DFT results

Mo_Nb in a-Ni₆₀Nb₄₀, sample mean, one value per site by RPBE on r²SCAN geometries (remark: the same calculation in r2SCAN missed its lab check; a learned potential made the glass; some hops differ from the host atom's; only 2 sites gave a value; sites were chosen for an easy hop of the host's atom) => activation energy of the vacancy hop relative to Nb's own (barrier difference less binding) 0.49 eV